Simulation summary

clean vicinal Si(001)-2×1 with rebonded SB steps, reaction SiH3Cl(g) → SiH2Cl* + H* (dissociative adsorption) at two neighbouring rebonded atoms at a step's foot (bare Si and bare Si), cell cross-section 4.73 nm² parallel to the surface / r2SCAN+rVV10 (remark: this method missed its lab check on barriers; the steps were kept buckled, though a level form with spins is lower in some methods) / surface reaction barrier from the adsorbed reactant, E_act 0.13 eV / transition state energy with respect to the isolated reactants -0.36 eV / maximum uphill energy along the reaction pathway, from any state to any later one 0.13 eV
non-crystalline SiO₂ with 4.1 surface OH groups per square nanometer, reaction O-H* + Si(nPr)(OMe)3 → O-Si(nPr)(OMe)2* + MeOH (Si(nPr)(OMe)3 = trimethoxy(propyl)silane), cell footprint 1.45 nm² / r2SCAN+rVV10 (remark: this method missed its lab check on barriers; one patch of a glass that a learned potential made; the slab has a lower form) / ETS − EIS, with the adsorbed state as initial state (IS) 1.37 eV / TS energy relative to separated reactants -0.06 eV
otherwise H-passivated Si(001)-2×1 surface, reaction Ge2H6(g) → GeH3* + GeH3* (dissociative adsorption; GeH3 goes to the Si atom and GeH3 to the Ge atom) at the two atoms of one dimer (bare Si and bare Ge), cell cross-section 2.36 nm² parallel to the surface / HSE06-D3(BJ)//r2SCAN+rVV10 (remark: r2SCAN+rVV10 missed its lab check on barriers; a lower path may exist) / surface reaction barrier from the adsorbed reactant, E_act 0.76 eV / transition state energy with respect to the isolated reactants 0.05 eV / maximum uphill energy along the reaction pathway, from any state to any later one 0.76 eV
non-crystalline Al₂O₃ with 7.2 surface OH groups per square nanometer, reaction O-H* + Ru(cymene)(chd) → O-Ru(chd)(cymene·H)* (Ru(cymene)(chd) = (1,3-cyclohexadiene)(p-cymene)ruthenium), cell footprint 1.11 nm² / rev-vdW-DF2//r2SCAN+rVV10 (remark: r2SCAN+rVV10 missed its lab check on barriers; a lower path may exist; an approximate top, which may be no true saddle; crowded by its periodic images; includes a surface proton's move; one patch of a glass that a learned potential made; the slab has a lower form) / ETS − EIS, with the adsorbed state as initial state (IS) 2.00 eV
β-Si₃N₄(0001) with 6.0 Si-H/nm² and 6.0 NH/nm², reaction RuO4 → RuO4(H)* (in which the surface's Si-H bond parts, with what it took from the surface in brackets), cell footprint 1.50 nm² / optB88-vdW//r2SCAN+rVV10 (remark: r2SCAN+rVV10 missed its lab check on barriers; an electron probably moves on adsorption; the path was followed in a higher electronic state) / ETS − EIS, with the adsorbed state as initial state (IS) 0.43 eV